First-principles data

## Gadox (Gd2O2S), (10-11) surface, 8.9 Å thin film
HISS results
magnetic moment: 2.80 μB/atom

## Se8V3W (#8)
HSE06+D3(BJ) results
magnetic moment: 0.25 μB/atom

## (110)-oriented CoTi2Zn surface (#123), 6.3 Å thin film
r2SCAN results
magnetic moment: 0.12 μB/atom

## Mn4FeNi5 (P4/mmm)
r²SCAN+rVV10 results
magnetic moment: 2.25 μB/atom

## (110)-oriented AlCoHfIr surface (#216), 8.7 Å thin film
HSE06 results
magnetic moment: 0.28 μB/atom

## Cr2MnO8 (#147), 2D form, 1 layer thick
mTASK results
magnetic moment: 0.27 μB/atom

## Ag2CrO2, (10-10) slab, approx. thickness 10 Å, Cu instead of the outermost Ag
PBEsol results
magnetic moment: 0.54 μB/atom

## Te4V (#125), 2D form, 2 monolayers
r²SCAN+D3(BJ) results
magnetic moment: 0.25 μB/atom

## FeCo5Ni12 (Cmmm), (010) surface, 10.5 Å film
HSE06 results
remark: doubtful: the cells may be in different spin or electronic states, so their differences needn't come from the stated change
magnetic moment: 1.32 μB/atom

## Hf3Si, (100) film, about 11 Å thick, with Mn for the outermost Hf
PBEsol results
magnetic moment: 0.22 μB/atom

## (100)-oriented Co2Mg3Y2 surface (#65), 3.7 Å thin film
HISS results
magnetic moment: 0.37 μB/atom

## (110)-oriented zircon-type CrGdO4 surface, 10.1 Å thin film
HSE06 results
magnetic moment: 1.33 μB/atom

## Hf2Co4Ga3 (C2/m)
HSE06 results
magnetic moment: 0.56 μB/atom

## (11-20)-oriented Fe2NiPt surface (#166), 3.9 Å thin film
HSE06 results
magnetic moment: 1.92 μB/atom

## (100)-oriented CuGdO3 surface (#62), 12.5 Å thin film
HSE06 results
magnetic moment: 1.40 μB/atom

## (100)-oriented ThCr2Si2-type Co2RbSe2 surface (#139), 7.6 Å thin film
PBEsol results
magnetic moment: 0.00 μB/atom

## CaCu3O12Si4 (#204)
PBEsol+U results
magnetic moment: 0.15 μB/atom

## (11-20)-oriented FeIO6Sr surface (#149), 5.2 Å thin film
r²SCAN+rVV10 results
remark: not the ground state
magnetic moment: 0.33 μB/atom

## (100)-oriented AsNpS surface (#129), 9.5 Å thin film
PBEsol results
magnetic moment: 1.20 μB/atom

## Cu2Ni3Pd2 (#8)
r2SCAN results
magnetic moment: 0.34 μB/atom

## alpha″-Fe8N
HSE12 results
magnetic moment: 2.52 μB/atom
experiment: saturation moment per atom = 2.13 μB (α′, body-centred tetragonal)

## UAu2Al2 (Cmme)
rVV10 results
remark: not the ground state
magnetic moment: 0.51 μB/atom

## Br6CsFrMn2 (#187)
LDA+U+SOC results
remark: not the ground state
magnetic moment: 1.00 μB/atom

## (101)-oriented Co2Ni4Zr surface (#139), 3.7 Å thin film
AM05 results
magnetic moment: 0.60 μB/atom

## CoMnTe2 (#115), 2D form, 3 monolayers
rVV10 results
remark: doubtful: the cells may be in different spin or electronic states, so their differences needn't come from the stated change
magnetic moment: 0.72 μB/atom

## Co3Ni3Ru (#160)
r2SCAN results
magnetic moment: 1.21 μB/atom

## (100)-oriented Co2Ga2Sr surface (#139), 8.3 Å thin film
HISS results
remark: doubtful: the run may have ended in a false, metastable or unconverged electronic or spin state
magnetic moment: 0.60 μB/atom

## (001)-oriented F6FeLa surface (#225), 4.3 Å thin film
HSE06 results
magnetic moment: 0.62 μB/atom

## GdRu4Sn6 (I-42m), (001) surface, 9.8 Å film
HSE06 results
magnetic moment: 0.65 μB/atom

## CrGa2Sb2 (#72)
HSE06 results
magnetic moment: 0.41 μB/atom

## Co8Fe3Ni2 (#12)
PBEsol results
magnetic moment: 1.66 μB/atom

## (100)-oriented Fe2Si2U surface (#139), 3.9 Å thin film
SOGGA results
magnetic moment: 0.00 μB/atom